DFT results

compound; space group; case; method; result
CaCu5-type LaNi5; -; -; DFT (PBEsol); "spin polarisation near the Fermi level -24.63 %; largest single-site spin moment (m_max) 0.315 μ_B"
Sc2Co3Al; R-3m; Cd dopant on an Al site, sublattice concentration 1/4; v2-sregTM; "spin polarisation near the Fermi level -34.01 %; net spin magnetisation per cell 13.51 μ_B; largest single-site spin moment (m_max) 1.330 μ_B"